{"formula": "(CH3)2NNH2/Ru(0001) precovered with dmpd at a density of 1.3 nm⁻²", "case": "1.59 nm² cell, dmpd: 2,4-dimethylpentadienyl", "xc": "rev-vdW-DF2", "remark": "this method missed its lab check on clean surfaces", "E_ads (negative if bound) [eV]": -1.52}
{"formula": "surface Al(CH3)2Cl splitting into Al(CH3)Cl and CH3, all adsorbed, on Al/Co-terminated CoAl(110) precovered with 6.6 CH3 per nm²", "case": "0.91 nm² cell", "xc": "r2SCAN+rVV10//rev-vdW-DF2", "remark": "the same calculation in rev-vdW-DF2 missed its lab check on clean surfaces' barriers; the layer rearranges into a higher form than its reference, and a lower one may exist; an adsorbed state may be short-lived; the barrier may be too high, as the path starts above the reactants' lowest state; the saddle has no imaginary mode on a rigid slab; the energy of spin polarization is rev-vdW-DF2's; the slab's lower magnetic state isn't used", "ETS − EIS, with the adsorbed reactant as initial state [eV]": 0.95}
{"formula": "3C-SiC", "case": "cobalt dopant on a silicon site, 3C polytype, charge -2, spin 3/2, about Td symmetry, nucleus: C with 4 Si at 1.87 to 1.90 Å, 3.61 Å from the atom with the most spin, mean of 12 alike", "xc": "HSE06", "isotropic HFCC for ¹³C [MHz]": -0.21, "anisotropic ¹³C HFC A_aniso (A∥ = A_iso + 2A_aniso) [MHz]": 0.34, "site spin magnetisation (Voronoi-cell integration) [electrons]": 0.003, "p-orbital spin population in the atom's PAW sphere [electrons]": 0.001}
{"formula": "NH2/H-terminated AlN(10-10) (one NH2 on each top-layer Al, one H on each top-layer N)", "case": "In atom (bonded to 3 C, and to N of the surface) of intact adsorbed InMe3, coverage 1.08 per nm²", "xc": "r2SCAN ΔSCF on r2SCAN+rVV10 geometries", "remark": "not checked against measurements", "XPS chemical shift of In 3d5/2 referenced to In bound to 3 C in gaseous In(CH3)3 [eV]": -2.63, "In 3d5/2 initial-state shift vs. In bonded to 3 C in gas-phase InMe3 [eV]": -1.44, "final-state (screening) contribution to the In 3d5/2 core-level shift relative to In bonded to 3 C in gaseous InMe3 [eV]": -1.19}
{"formula": "short-circuited TiN(111)/Al0.67Sc0.33N(0001)/TiN(111) capacitor with a wurtzite film and Ti-terminated electrodes", "case": "8 cation planes thick, ordered alloy with zigzag chains of the rarer cation, rock-salt TiN strained to fit the film, abrupt single-domain model, polarized from bottom to top, with one added H atom in the layer of cation plane 4 from the bottom, one per 55 Å², neutral cell", "xc": "r2SCAN+rVV10", "remark": "not checked against measurements; the electrode is strained by up to 5.6%", "distance from the added H to the nearest Sc after relaxation [Å]": 2.19, "distance from the added H to the nearest N after relaxation [Å]": 1.03, "distance from the added H to the nearest Al after relaxation [Å]": 2.10}
{"formula": "Si(100)-(2×1):H with one H on each dimer atom", "case": "etch step (*Si)2(*SiH)Si(OH) + OH(g) → Si-O-Si, with the radical bridging the two atoms whose bond has parted (OH• breaking the Si-Si back bond), 1.18 nm² cell", "xc": "r2SCAN+rVV10", "ZPE correction to the reaction energy (separated reactants → product) [eV]": 0.15}
{"formula": "a-GeS2", "case": "one N2 molecule, at one cell's lowest site, centred 3.32 Å from the nearest atom of the undisturbed glass, closest contact N to S 3.13 Å, at rest", "xc": "r2SCAN+rVV10", "remark": "a learned potential made the glass", "q_Bader(molecule) [e]": -0.04, "molecular bond length d [Å]": 1.112, "maximum displacement magnitude among the glass matrix atoms [Å]": 0.09, "strain energy of the glass network [eV]": 0.01}
{"formula": "ZnInGaO4", "sg": "R3m", "case": "tungsten dopant on an indium site, ordered model, charge +2, 1 unpaired electron, no free-carrier scattering, 1e20 defects/cm³", "xc": "r2SCAN + T-matrix and Boltzmann transport", "remark": "this method missed its lab check on dopants that give free carriers; the defect's scattering is probably a little low; leaves out scattering by the defect's spin or reorientation; the change in the bonds probably reaches beyond the atoms calculated; the real, disordered material conducts heat much less well", "κ_lat perpendicular to c at 300 K [W/m-K]": 19.8, "lattice contribution to the thermal conductivity in the c direction at 300 K [W/m-K]": 14.0}
{"formula": "bare Ir(111)", "case": "Co atom (in C11H10Co2O5; bonded to 5 C and Co) of the adsorbed product of the step CCTBA → CO* + C11H10Co2O5* (CCTBA dissociates at its Co-C bond), coverage 0.98 per nm²", "xc": "RPBE ΔSCF on r2SCAN+rVV10 geometries", "remark": "not checked against measurements; the product may have lower forms; a charge-transfer final state, so the main line may lie higher; less sure for a transition metal in a compound", "core-level Co 2p3/2 binding-energy shift (relative to Co bonded to 5 C and Co in gaseous CCTBA, after adding the adsorbate-free surface's work function) [eV]": -1.68}
{"formula": "tetragonal SrTiO3", "sg": "I4/mcm", "case": "Mn on Ti's site, charge -2, spin 5/2, about Ci symmetry, nucleus: Mn with 6 O at 2.08 to 2.09 Å, part of the defect and with the most spin", "xc": "HSE06", "remark": "transition-metal guests' couplings missed their lab check; some of the distortion may be the host's own; the orbital term is left out, and may be large", "isotropic hyperfine constant a of ⁵⁵Mn [MHz]": -157, "dipolar part T of the ⁵⁵Mn hyperfine interaction (A∥ = a_iso + 2T) [MHz]": 0.29}
{"formula": "hydrogenated amorphous carbon (a-C:H, 36 at.% H, C96H54 cell)", "case": "reaction C=C + HCl → C(Cl)-CH of one molecule with one C=C bond, at one 1.37 Å bond picked for a low product, with the attacked C bonded to 1 H and 2 C, and the double bond's other C to 3 C at angles of 108° and 127° to the bond", "xc": "r2SCAN on r2SCAN+rVV10 geometries", "remark": "not checked against measurements; the glass is a bond-switching model; other bonds change too; the molecule is no longer intact at the start", "energy of the pre-reaction complex relative to the gas-phase molecule and the bare glass [eV]": -0.88}
{"formula": "F absorbed interstitially below the ferromagnetic Co(0001) surface", "case": "the most weakly bound atom of an adsorbed layer of 10.5 F atoms/nm² (5 per cell), with the others left on the surface, most stable site 2.15 to 4.3 Å deep", "xc": "r2SCAN+rVV10 on rescaled rev-vdW-DF2 geometries", "remark": "the same calculation in rev-vdW-DF2 missed its lab check on pure metals; metastable, as a structure with a displaced host atom lies lower; reference state: metastable, as a structure with another adatom moved lies lower", "ΔE vs. F(ads) [eV]": 3.84}
{"formula": "ligand-transfer intermediate in the gas-phase reaction CuI + Al(C2H5)3 → Cu(C2H5) + Al(C2H5)2I", "case": "singlet, with both the old and the new bonds", "xc": "PW6B95-D3(BJ)//ωB97X-D3(BJ)", "remark": "not checked against measurements", "enthalpy at 298 K with respect to the infinitely separated reactants [kJ/mol]": -145.1}
{"formula": "wurtzite GaN", "case": "complex formed by a germanium dopant on a gallium site and a manganese dopant on a gallium site, charge +1, spin 2, about C1 symmetry, nucleus: Ga with 4 N at 1.93 to 1.98 Å, 3.18 Å from the atom with the most spin", "xc": "DD-PBE0 on HSE06 geometries", "⁶⁹Ga nuclear quadrupole coupling eQV_zz/h [MHz]": 10.4, "site spin magnetisation (Voronoi-cell integration) [electrons]": 0.007}
{"formula": "(0001)-oriented wurtzite Al0.67Sc0.33N between shorted (110)-oriented molybdenum electrodes", "case": "8 cation planes thick, ordered alloy with zigzag chains of the rarer cation, bcc Mo strained to fit the film, single domain, with Ga in place of all the outermost cations at its top interface", "xc": "LDA on r2SCAN+rVV10 geometries", "remark": "not checked against measurements; an interface reacted; such voltages were far off in lab checks, mostly with the wrong sign", "built-in voltage (ΦBn,top − ΦBn,bottom)/q at D = 0 [V]": 0.11}
{"formula": "a-GaZnO (Ga:Zn = 1:1)", "case": "O atom (bonded to 2 Ga and 1 Zn; 2.90 Å from the defect) at an O vacancy holding one H (charge +1; as H on metal; the missing O was bonded to 2 Ga and 1 Zn; nearest metals Zn at 1.9 Å, Ga at 2.0 Å, Ga at 3.1 Å, Zn at 3.3 Å and Zn at 3.5 Å)", "xc": "LAK on r2SCAN geometries", "remark": "such values missed their lab check; a learned potential made the glass", "NQCC C_Q for ¹⁷O [MHz]": 4.97}
{"formula": "V_O with added N near the a-La2O3/a-SiO2 interface", "case": "1.8 Å into the amorphous La2O3 from interface 1", "xc": "HSE06", "remark": "one site in one model; a metastable level; this method missed its lab check", "(0/-1) charge transition level above the a-La2O3 VBM [eV]": 1.99}
{"formula": "baddeleyite-type HfO2", "case": "sulfur dopant on an oxygen site, charge +4, on the O site with 3 Hf at 2.04 to 2.14 Å, atom: S with 2 O at 1.63 to 1.68 Å and 4 Hf at 2.51 to 3.25 Å, part of the defect", "xc": "HSE06 ΔSCF on r2SCAN geometries", "remark": "such values missed their lab check, which had only other elements; metastable, as the same atoms form a lower defect", "S 2p core-level shift with respect to S_O in the 0 charge state [eV]": 6.24}
{"formula": "ordered Hf0.5Zr0.5O2", "sg": "Cmmm", "case": "beryllium dopant on a zirconium site", "xc": "r²SCAN", "net atomic charge of Be from Bader analysis, defect charge state +3 [e]": 1.77, "net atomic charge of Be from Bader analysis, defect charge state +2 [e]": 1.77, "net atomic charge of Be from Bader analysis, defect charge state -2 [e]": 1.77}
{"formula": "clean nickel (111) surface", "case": "reaction NH3 → NH2* + H* (dissociative adsorption), 0.83 nm² cell", "xc": "transition-state theory on RPBE//r2SCAN+rVV10", "remark": "r2SCAN+rVV10 missed its lab check on barriers", "log10 of the reaction rate per free site in s⁻¹ from the gas at 1 Torr and 200 °C": -7.6, "log10 of the reaction rate per free site in s⁻¹ from the gas at 1 Torr and 300 °C": -5.8, "log10 of the reaction rate per free site in s⁻¹ from the gas at 1 Torr and 400 °C": -4.5, "log10 of the rate constant in s⁻¹ from the adsorbed state at 100 °C": -5.2, "log10 of the rate constant in s⁻¹ from the adsorbed state at 200 °C": -1.5, "log10 of the rate constant in s⁻¹ from the adsorbed state at 300 °C": 0.9}
{"formula": "one Ar atom on free-standing monolayer 1H-MoSe2 with O in place of one Se of the upper face", "xc": "r2SCAN+rVV10", "remark": "bonds of the sheet break open; new bonds form within the sheet", "ZPE corr. at the pass-through TS vs. free gas [eV]": 0.033}
{"formula": "aqueous conversion of [Pb(C6H5O2)(H2O)2]⁺ (distorted seesaw, singlet, ligand bound by 1 phenolic O and 1 phenolic OH, protonated at coordinated phenolic O) to [Pb(C6H5O2)(H2O)4]⁺ (square pyramidal, singlet, ligand bound by 1 phenolic O, protonated at phenolic O)", "case": "balanced by liquid water; ligand, in any protonation state: catecholate", "xc": "ωB97M-V/SMD//B3LYP-D4 with no outer waters", "remark": "not checked against measurements", "standard Gibbs energy difference (products − reactants) at 25 °C [kJ/mol]": 20.2}
{"formula": "acac-covered Pt(111)", "case": "1.29 nm² cell, acac: acetylacetonate", "xc": "rev-vdW-DF2", "work function of the adsorbate-covered surface at 0.8 per nm² [eV]": 4.92, "mean net charge per adsorbate from Bader analysis, coverage 0.8 per nm² [e]": -0.32, "work function of the adsorbate-covered surface at 1.6 per nm² [eV]": 4.42, "mean net charge per adsorbate from Bader analysis, coverage 1.6 per nm² [e]": -0.38, "work function of the adsorbate-covered surface at 2.3 per nm² [eV]": 4.17, "mean net charge per adsorbate from Bader analysis, coverage 2.3 per nm² [e]": -0.42}
{"formula": "diffusive transport of gold along the Cu(111)/TiN(111) coincidence interface (TiN terminated by Ti)", "case": "matched at 4:3 surface cells, rotated by 30°, TiN strained by -2.4% and -2.4%", "xc": "PBEsol", "remark": "the same calculation in r2SCAN missed its lab check; an idealized interface; may depend on the cell's width", "minimum activation energy over directions, referenced to bulk diffusion [eV]": -0.37, "effective boundary activation energy with segregation, Qgb + E_seg, minus the bulk activation energy (lowest-Q direction) [eV]": -0.62}